Sn₄Pt₃PdTi₄ in P4̄3m (shear strain of +6.75% between the [110] and [001] directions) was studied in SCAN, where its mh* (harmonic average over directions) equals 0.734 m0.
Within PET-OMat-S (machine-learned potential), TaTiGe₂Si₂ in C2 is found to have a volume per atom of 15 A^3/atom.
BaSrHf2O6 in I-42m (+2% biaxial strain in the (110) plane) was studied in PBE, where its elastic strain energy equals 11.62 meV atom⁻¹ and its mean in-plane stress (negative in compression) equals 6.345 GPa.
Within PBE+D3, ordered Ge₀.₅Si₀.₅O₂ in P2₁ (-2.4% biaxial strain parallel to (100)) is found to have a calculated direct gap Eg,dir of 4.031 eV.
Ru₈Gd₃B₂C₄ in Fmmm was studied in PBE+U, where its lattice parameter a equals 5.474 Å, its cell parameter along the b axis equals 9.738 Å and its c lattice constant equals 16.99 Å.
VGeSi in F222 (+1.6% biaxial strain parallel to (010)) was studied in LDA, where its calculated band-gap energy equals 0.0 eV.
SnGe in R3m (+0.8% biaxial strain in the (0001) plane) was studied in MACE-MPA-0 (machine-learned potential), where its elastic strain energy equals 0.853 meV atom⁻¹ and its mean in-plane stress (negative in compression) equals 0.575 GPa.
MnNbP in Pnma (ε_[010] = -1%, uniaxial) was studied in PBE, where its distance from manganese to the furthest atom in its first coordination sphere equals 2.933 Å and its avg. transverse strain εT equals 0.488 %.
AlYSc₄N₆ in C2/m was studied in PBE, where its volume per atom equals 12 A^3/atom.
Within PBE, TaNbCN in P3m1 (+2.4% biaxial strain in the (11-20) plane) is found to have a calculated band-gap energy of 0.0 eV.
LuSF in R3̄m was studied in SevenNet-l3i5 (machine-learned potential), where its formation energy equals -3.0 eV per atom.
Within PET-OMAD-S (machine-learned potential), Si₄Ge₃C in P4̄3m (ε_[111] = -0.5%, uniaxial) is found to have an elastic strain energy of 0.111 meV atom⁻¹ and a uniaxial stress (tension positive) of -0.552 GPa.
ordered ZnS₀.₅Se₀.₅ in P4̄m2 (+2% biaxial strain parallel to (001)) was studied in PBE, where its lowest optical phonon frequency at Γ (imaginary shown as negative) equals 83.74 cm-1, its mean high-frequency relative permittivity equals 6.665 and its n∞ (orientational average) equals 2.582.
LaTeVO₆ in Cc was studied in PBE+U, where its largest atomic spin magnetic moment equals 1.860 Bohr magnetons.
ordered In₀.₇₅Al₀.₂₅As in Cm (Cm ordered phase, 46% dissimilar pairs) was studied in r2SCAN, where its volume per atom equals 27 A^3/atom.
Within HSE06, Sc2GaN3 in P-3m1 is found to have a calculated band-gap energy of 1.9 eV.
Within PBE, Zn₃CdMg₂O₆ in P3m1 (+1% biaxial strain parallel to (112̄0)) is found to have an effective mass of electrons of 0.21 m0.
Within MACE-MPA-0 (machine-learned potential), VTi₃O₈ in C2/m (+1.5% biaxial strain parallel to (100)) is found to have a volume per atom of 11 A^3/atom.
Zn₃HgS₂Se₂ in P3m1 was studied in r2SCAN, where its elastic constant C33 equals 128.9 GPa, its elastic constant C44 equals 21.47 GPa, its isotropic Poisson ratio (VRH) equals 0.326, its speed of sound (longitudinal, polycrystalline) equals 4.194 km s⁻¹, its S-wave velocity of the polycrystalline material equals 2.131 km s⁻¹ and its Debye characteristic temperature from elastic data equals 251.4 K.
Re₂MoO₉ in P4/mmm ((100) in-plane biaxial strain of +2%, no out-of-plane cell relaxation) was studied in PBEsol (remark: doubtful), where its DOS within ~0.4 eV of EF equals 0.181 states/eV per atom and its elastic strain energy equals 20.30 meV atom⁻¹.
Si₈C₇Ge in Pm (-0.5% biaxial strain parallel to (001)) was studied in PBE, where its lattice parameter a equals 5.547 Å, its cell parameter along the b axis equals 3.137 Å, its c lattice constant equals 10.61 Å, its D_calc equals 3.429 g/cm3, its mean NN distance equals 1.923 Å and its shortest Ge–neighbor distance in the first coordination shell equals 2.206 Å.
Within PBE+U, VSr₈Ge₂O₁₄ in C2 is found to have a volume per atom of 15 A^3/atom.
Within PBEsol, PdAgCo₂ in P2/m (ε_[001] = +1%, uniaxial) is found to have a net spin moment of 0.9 μB/atom.
LiAgF3 in R3c was studied in PBE, where its volume per atom equals 13 A^3/atom.
Pd₃La₇ in P6₃mc was studied in PBE, where its formation energy equals -0.5 eV per atom.
CuZrSi₂ in P4/nmm (-1% biaxial strain parallel to (001)) was studied in PET-MAD-S 1.6 (machine-learned potential), where its elastic strain energy equals 2.195 meV atom⁻¹ and its mean in-plane stress (negative in compression) equals -2.334 GPa.
A sheet of TiSSe was studied in PBE, where its formation energy equals -1.3 eV per atom.
Ta₂LuLaO₈ in C2 (-2.4% biaxial strain parallel to (100)) was studied in PBEsol, where its calculated band-gap energy equals 3.9 eV.
La2ScAl3O9 in Cmmm was studied in SevenNet-0 (machine-learned potential), where its formation energy equals -3.2 eV per atom.
CaCl2-type CaBr₂ (+2.4% biaxial strain parallel to (100)) was studied in PBE+SOC, where its mh* (harmonic average over directions) equals 0.816 m0.
AgNaSe in P4/nmm was studied in revPBE, where its volume per atom equals 24 A^3/atom.
Ga₂In₂P₃Sb in Cmm2 (Ima2 site ordering) was studied in PBE0 (remark: doubtful: it includes the strain energy of another functional's geometry), where its energy relative to the ordered Amm2 structure equals -3.662 meV atom⁻¹.